First-principles data

monoclinic ordered NbAs₀.₅P₀.₅ [Pc] by PBE -> mixing enthalpy with respect to I41md NbP and I41md NbAs 18.03 meV/atom
triclinic ordered NbAs₀.₂₅P₀.₇₅ [P1] by PBEsol (remark: doubtful: it includes the strain energy of another functional's geometry) -> mixing enthalpy with respect to I41md NbP and I41md NbAs 11.17 meV/atom